{"formula": "V3Hf2Si", "sg": "P63/mmc", "xc": "PBEsol", "heat of formation [eV per atom]": -0.33}
{"formula": "Si(100) (Fd-3m) with a CaS(100) (Fm-3m) overlayer", "xc": "r²SCAN+rVV10", "minimum atom–atom distance between film and substrate [Å]": 2.34, "interface dipole potential [eV]": -2.22}
{"formula": "Ti(0001) on SrHfO3(001) (orthorhombic perovskite structure)", "xc": "r²SCAN+rVV10", "separation between the metal and substrate slabs [Å]": 1.16}
{"formula": "BaCl2(001) (Pnma) on a GdNbO4(010) (C2/c) substrate", "xc": "r²SCAN+rVV10 with HSE06 band edges", "remark": "4f levels left out", "valence band offset of BaCl2 with respect to GdNbO4 [eV]": 0.591, "conduction band offset of BaCl2 with respect to GdNbO4 [eV]": 1.66}